Simulation summary

- Y3Ir2Zn [P4/mmm], on the lattice of Y3Ir2Au: r2SCAN+D3(BJ)-ATM (remark: doubtful) average DOS within approximately ±0.2 eV of the Fermi level 0.438 states/eV per atom